Q: What does HSE12s give for Ta substituting for Hf in a sheet of HfZr2S6 (1 out of 4) (remark: doubtful: the k-mesh, or the interpolation on it, may be too coarse)?
A: The total spin magnetic moment of the cell is 1 Bohr magnetons and the maximum local spin moment is 0.268 Bohr magnetons.

Q: What does PBEsol give for Cd substituting for Tl in TlHgAsS3 in Cmce, orthorhombic (doped with 25% cadmium) (remark: doubtful)?
A: The total spin magnetic moment of the cell is 0.110 Bohr magnetons and the maximum local spin moment is 0.032 Bohr magnetons.

Q: What does r2SCAN0 give for S substituting for As (next to 4 Al) in GaAl2AsSb2 in P3m1 (1 in 8) (remark: doubtful)?
A: The total spin magnetic moment of the cell is 0.000 Bohr magnetons and the maximum local spin moment is 0.000 Bohr magnetons.

Q: What does r2SCAN+D3(BJ) give for Sb substituting for Sn (site 2 of 4) in Sn4PtS8Se2 in P3m1 (8.33% Sb) (remark: doubtful)?
A: The total spin magnetic moment of the cell is 0.125 Bohr magnetons and the maximum local spin moment is 0.021 Bohr magnetons.

Task: estimate the PBEsol result for a neutral missing Sn atom in La2FeSnO6 in R-3, rhombohedral (40-atom supercell) (remark: not the ground state; doubtful: the moment doesn't fit the electron count, so bands are partly filled on this k-mesh).
Answer: total spin magnetic moment of the cell 19.66 Bohr magnetons and maximum local spin moment 3.894 Bohr magnetons

Task: estimate the HSE06 result for a neutral Ar interstitial in BaOsFeO6 in P312, trigonal (27-atom supercell) (remark: doubtful: the run may have ended in a false, metastable or unconverged electronic or spin state).
Answer: total spin magnetic moment of the cell 2 Bohr magnetons and maximum local spin moment 1.081 Bohr magnetons

Q: What does PBEsol give for a neutral missing Cl atom in SrBiO2Cl in P21/m, monoclinic (30-atom supercell)?
A: The total spin magnetic moment of the cell is 1 Bohr magnetons and the maximum local spin moment is 0.031 Bohr magnetons.

Q: What does r2SCAN give for a neutral Re vacancy in Sr2CoReO6 in P21/c (40-atom cell) (remark: not the ground state; doubtful)?
A: The total spin magnetic moment of the cell is 15 Bohr magnetons.

Task: estimate the LDA result for Zr substituting for In in chalcopyrite CuInS2 in I-42d (1 in 8) (remark: doubtful).
Answer: total spin magnetic moment of the cell 0.000 Bohr magnetons and maximum local spin moment 0.000 Bohr magnetons

Task: estimate the r2SCAN result for the neutral F self-interstitial in RbClF in I4/mmm, tetragonal (30-atom supercell).
Answer: total spin magnetic moment of the cell 1 Bohr magnetons and maximum local spin moment 0.485 Bohr magnetons

Q: What does r2SCAN give for Re substituting for Ta (site 1 of 2) in β-BiTaO4 (1 out of 4)?
A: The total spin magnetic moment of the cell is 2 Bohr magnetons and the maximum local spin moment is 0.989 Bohr magnetons.

Task: estimate the vdW-DF-C09 result for Co substituting for Cu in CuGa3As2Se2 in P-4m2, tetragonal (1 out of 4).
Answer: total spin magnetic moment of the cell 2.075 Bohr magnetons and maximum local spin moment 1.827 Bohr magnetons

Q: What does TM give for B substituting for C in PbCO2Cl in C2/m (1 in 8)?
A: The total spin magnetic moment of the cell is 1 Bohr magnetons and the maximum local spin moment is 0.159 Bohr magnetons.

Task: estimate the LDA result for Ni substituting for Li in Li2CuAsS4 in I-42m (1 in 8).
Answer: total spin magnetic moment of the cell 1 Bohr magnetons and maximum local spin moment 0.579 Bohr magnetons

Task: estimate the PBEsol result for a neutral missing O atom (site 2 of 2) in Mg2PbMnO6 in R3, rhombohedral (40-atom supercell).
Answer: total spin magnetic moment of the cell 12 Bohr magnetons and maximum local spin moment 2.477 Bohr magnetons

Task: estimate the PBEsol result for W substituting for vanadium in a sheet of VPtSe4 (1 out of 6) (remark: doubtful: the moment doesn't fit the electron count, so bands are partly filled on this k-mesh).
Answer: total spin magnetic moment of the cell 2.82 Bohr magnetons and maximum local spin moment 0.817 Bohr magnetons